{"formula": "cobalt nickel germanide (Co3NiGe4)", "sg": "R3", "xc": "r2SCAN", "formation energy [eV per atom]": -0.04}
{"formula": "calcium nickel vanadium oxide (Ca5Ni4V6O24)", "sg": "I4122", "xc": "HSE06", "formation energy [eV per atom]": -2.56}
{"formula": "zinc-blende AlP", "sg": "F-43m", "xc": "HSE06", "formation energy [eV per atom]": -0.74, "observed": "formation enthalpy -166.5 kJ/mol (single crystal, 298 K)"}
{"formula": "lutetium carbide (Lu4C3)", "sg": "I-43d", "xc": "r²SCAN+rVV10", "formation energy [eV per atom]": -0.54}